Simulation summary

| crystal | space group | case | theory | GH [GPa] | Hill Young's modulus EH [GPa] | Γ-point frequency of the computational cell's topmost phonon branch [cm-1] | ν (Hill average) | speed of sound (longitudinal, polycrystalline) [km/s] | shear sound speed (polycrystalline) [km/s] |
|---|---|---|---|---|---|---|---|---|---|
| orthorhombic Li2MnBr2Cl2 | #65 | 1 + 1 superlattice | SevenNet-l3i5 (machine-learned potential) | 11.90 | 29.67 | 282.5 | 0.246 | 3.355 | 1.946 |